[DFT-PBEsol] YScInN3 [Amm2] (remark: doubtful: it includes the strain energy of another functional's geometry): energy of mixing ΔE_mix (reference states: YSc2N3 and YIn2N3, both in space group Cmcm) = 25.22 meV per atom